First-principles data

1. orthorhombic LaTiO3 (Pnma): HISS DOS near E_F (about ±0.4 eV) 0.278 states/eV per atom
2. Mg3La4 (P2/m), neutral lanthanum monovacancy (15-fold site), 28-atom cell: r2SCAN DOS near E_F (about ±0.4 eV) 1.249 states/eV per atom
3. Co5Ag3 (P3m1), substitutional gold on the silver site (site 2 of 3), 16.7% Au: LDA DOS near E_F (about ±0.4 eV) 1.043 states/eV per atom, spin polarisation near the Fermi level -62.90 %, net spin magnetization integrated over the cell 16.06 μ_B, maximum site-projected spin moment 1.652 μ_B
4. MnCo3Se4 (P-43m), substitutional chromium on the manganese site, 1 in 4: PBEsol DOS near E_F (about ±0.4 eV) 0.897 states/eV per atom, spin polarisation near the Fermi level -2.47 %, net spin magnetization integrated over the cell 6.513 μ_B, maximum site-projected spin moment 1.312 μ_B
5. Ti4Mo2Si5 (C2/c), substitutional gallium on the silicon site (next to 4 Mo, 2 Si and 4 Ti), 1 in 20: r2SCAN DOS near E_F (about ±0.4 eV) 0.459 states/eV per atom
6. Fe2Ir5Rh5 (P-1), neutral iridium monovacancy (next to 3 Fe, 3 Ir and 6 Rh), 36-atom cell: r2SCAN (remark: not the ground state) DOS near E_F (about ±0.4 eV) 1.004 states/eV per atom, spin polarisation near the Fermi level 3.54 %, net spin magnetization integrated over the cell 20.4 μ_B, maximum site-projected spin moment 3.210 μ_B
7. Mo3Al8 (C2/m): mBEEF DOS near E_F (about ±0.4 eV) 0.159 states/eV per atom
8. YAl (Pm-3m): r2SCAN (remark: doubtful) DOS near E_F (about ±0.4 eV) 0.364 states/eV per atom